{"compound": "trigonal In3AsSb2", "space_group": "#156", "method": "r²SCAN+D3(BJ)-ATM", "ΔHf [eV per atom]": -0.23}
{"compound": "orthorhombic VGeGa", "space_group": "#43", "method": "SevenNet-l3i5 (machine-learned potential)", "ΔHf [eV per atom]": -0.22}
{"compound": "SrSnTi2O6", "space_group": "P4mm", "method": "DFT-r2SCAN", "ΔHf [eV per atom]": -2.94}
{"compound": "TiSiO4", "space_group": "Cmmm", "method": "LAK", "ΔHf [eV per atom]": -3.06}
{"compound": "trigonal SnSi2", "space_group": "#156", "method": "DFT-PBEsol", "remark": "doubtful: it includes the strain energy of another functional's geometry", "ΔHf [eV per atom]": 0.17}
{"compound": "orthorhombic Sr3Co8Tl2Sn", "space_group": "#58", "method": "DFT-PBE", "ΔHf [eV per atom]": 0.15}
{"compound": "In4S3Te3", "space_group": "C2/m", "method": "rVV10", "ΔHf [eV per atom]": -0.37}
{"compound": "trigonal WSiC2", "space_group": "#156", "system": "ordered P3m1 structure with 38% unlike-atom pairs", "method": "SevenNet-l3i5 (machine-learned potential)", "ΔHf [eV per atom]": 0.20}
{"compound": "orthorhombic InAlO3", "space_group": "#74", "method": "LAK", "remark": "doubtful: it includes the strain energy of another functional's geometry", "ΔHf [eV per atom]": -2.57}
{"compound": "tetragonal CrMn2GaN", "space_group": "#123", "system": "ordered P4/mmm structure with 33% unlike-atom pairs", "method": "SevenNet-l3i5 (machine-learned potential)", "ΔHf [eV per atom]": -0.36}
{"compound": "Sc4GaN5", "space_group": "I4/mmm", "method": "SCAN", "remark": "doubtful: it includes the strain energy of another functional's geometry", "ΔHf [eV per atom]": -1.78}
{"compound": "rhombohedral VBiAl2O6", "space_group": "#146", "method": "DFT-r2SCAN", "remark": "doubtful: it includes the strain energy of another functional's geometry", "ΔHf [eV per atom]": -2.55}
{"compound": "tetragonal ordered AgAl0.5Ga0.5Se2", "space_group": "#82", "method": "DFT-r2SCAN", "ΔHf [eV per atom]": -0.64}
{"compound": "tetragonal NbSe2F", "space_group": "#123", "method": "DFT (LDA)", "ΔHf [eV per atom]": -1.25}
{"compound": "TaWGe2", "space_group": "R-3m", "method": "DFT-PBE", "ΔHf [eV per atom]": 0.50}
{"compound": "hexagonal V4AlN3", "space_group": "#194", "method": "PET-OMat-S (machine-learned potential)", "ΔHf [eV per atom]": -0.95}
{"compound": "rhombohedral NaVSe2", "space_group": "#166", "method": "PET-OMat-S (machine-learned potential)", "ΔHf [eV per atom]": -0.86}
{"compound": "rhombohedral ZrNbGeSi", "space_group": "#160", "method": "PET-OMat-S (machine-learned potential)", "ΔHf [eV per atom]": -0.47}
{"compound": "rhombohedral Au4InBi", "space_group": "#146", "method": "LAK", "remark": "doubtful: it includes the strain energy of another functional's geometry", "ΔHf [eV per atom]": 0.09}
{"compound": "tetragonal HoFe4Ga4Al4", "space_group": "#139", "method": "DFT-PBE", "ΔHf [eV per atom]": -0.36}
{"compound": "ZrSiC2", "space_group": "R3m", "method": "DFT-PBE", "ΔHf [eV per atom]": -0.01}
{"compound": "trigonal yttrium orthoscandate", "space_group": "#156", "method": "WC", "ΔHf [eV per atom]": -3.57}
{"compound": "Ga2NP", "space_group": "P3m1", "method": "PET-OMat-S (machine-learned potential)", "ΔHf [eV per atom]": -0.21}
{"compound": "triclinic boron orthophosphate", "space_group": "#1", "method": "DFT-PBEsol", "ΔHf [eV per atom]": -2.29}
{"compound": "tetragonal ordered Co3Sn0.5Ge0.5C", "space_group": "#123", "method": "DFT-PBE", "remark": "doubtful: it includes the strain energy of another functional's geometry", "ΔHf [eV per atom]": 0.04}
{"compound": "Ga3P2As", "space_group": "I-4m2", "method": "DFT (LDA)", "ΔHf [eV per atom]": -0.38}
{"compound": "tetragonal Sc2RuAlO6", "space_group": "#87", "method": "MACE-MPA-0 (machine-learned potential)", "ΔHf [eV per atom]": -2.53}
{"compound": "tetragonal CaSnO2", "space_group": "#99", "method": "DFT (LDA)", "ΔHf [eV per atom]": -2.26}
{"compound": "trigonal AlSc2Ga3N6", "space_group": "#156", "method": "PET-MAD-S 1.6 (machine-learned potential)", "ΔHf [eV per atom]": -1.07}
{"compound": "Nb3Mo3Co7", "space_group": "R3m", "method": "DFT-r2SCAN", "ΔHf [eV per atom]": 0.00}
{"compound": "trigonal lanthanum lutetium oxide", "space_group": "#156", "method": "revPBE", "ΔHf [eV per atom]": -3.30}
{"compound": "orthorhombic MnRhSi", "space_group": "#62", "method": "DFT-PBEsol", "ΔHf [eV per atom]": -0.58}